DFT results

B bound to the Si vacancy in cubic Mo$_3$Si (Pm$\bar{3}$n, No. 223) (boron with 12 Mo in its first coordination shell) was studied in PBEsol on rescaled r2SCAN geometries (remark: not checked against measurements), where its binding energy of interstitial boron to the vacancy excluding ZPE (positive for attraction) equals 5.35 eV and its zero-point-corrected vacancy binding energy E$_{bind}$ of interstitial B (ZPE from r2SCAN, positive when binding is favorable) equals 5.42 eV.
B bound to the Ti vacancy in tetragonal TiAlN$_2$ (I4$_1$/amd, No. 141) (B coordinated to 3 N, one Al atom shifted from its own site onto the Ti sublattice) was studied in RPBE on rescaled r2SCAN geometries (remark: not checked against measurements; the lone vacancy reconstructs, with one Al atom moved from its own site to a site of Ti), where its binding energy of interstitial boron to the vacancy excluding ZPE (positive for attraction) equals 3.60 eV and its zero-point-corrected vacancy binding energy E$_{bind}$ of interstitial B (ZPE from r2SCAN, positive when binding is favorable) equals 3.61 eV.